First-principles data

Q: What does r²SCAN give for Ga5AsSb4 (space group Cm)?
A: The volume is 27.5 Å³ per atom.

Task: estimate the PBEsol result for Zn3PI3 (space group #6) (-3.6% strain applied along the [100] axis).
Answer: volume 28.3 Å³ per atom

Q: What does PBEsol give for Ta2TiNi (space group P4mm)?
A: The volume is 15.5 Å³ per atom.

Q: What does PET-OMAD-S+D3(BJ) (machine-learned potential) give for LiScI4 (space group #10)?
A: The volume is 30.3 Å³ per atom.